First-principles data

r²SCAN gives an extra Rh atom in hydrogenated amorphous carbon (a-C:H) with 36% H (charge 0, mean over cells' lowest sites) (remark: this method missed its lab check; the glass is a bond-switching model) a distance from Rh to its nearest atom of 2.06 Å.
r²SCAN gives an extra Rh atom in amorphous Zn2SiO4 (charge -1, mean over cells' lowest sites) (remark: this method missed its lab check; a learned potential made the glass) a distance from Rh to its nearest atom of 2.04 Å.